Simulation summary

HSE06+D3(BJ) gives a sheet of Bi1 Te2 (C2/m) (3 layers) a calculated Eg of 0.93 eV.
HSE06+D3(BJ) gives a sheet of Hf1 S6 V1 Zr1 (P312) (1 layer) (remark: doubtful) a calculated Eg of 0.81 eV.
HSE06 gives a Co1 Rh2(10-10) slab (P-3m1) (4.6 Å film) a calculated Eg of 0.00 eV.
HSEsol gives Ga2 Ir2 La1 Sr1 (P-3m1) a calculated Eg of 0.00 eV.
LDA (VWN) predicts that a (001) film of Ni3 Pt4 Ta2 (about 8 Å thick (on the ordered crystal's own axes), with Ru for the outermost Ni) has a calculated Eg of 0.00 eV.
N12 gives a (100) film of YIr2P2 (about 8 Å thick (on the ordered crystal's own axes), with Pt for the outermost Ir) a calculated Eg of 0.00 eV.
HSE06 gives a Co2 Hf1 P2(10-11) slab (P-3m1) (13.9 Å film) a calculated Eg of 0.00 eV.
HSE06 predicts that a Hg3 Mg1 Te4(11-20) slab (R3m) (9.2 Å film) has a calculated Eg of 1.65 eV.
HSE06 predicts that Cs2 Se1 Te3 Ti2 (P1) has a calculated Eg of 1.89 eV.
HSE06 gives the (10-10) surface of MgLaPd2Ge2 (P-3m1) (3.7 Å film) a calculated Eg of 0.00 eV.
r2SCAN gives Hg1 S1 Se1 Te2 Zn3 (Fmm2) a calculated Eg of 0.81 eV.
PBEsol predicts that a Cl6 Hg1 K2 Mn1(110) slab (P-1) (3.6 Å film) (remark: not the ground state; doubtful: the cells may differ in a second way, such as a distortion that only some of them made, so their differences needn't come from the stated change) has a calculated Eg of 1.05 eV.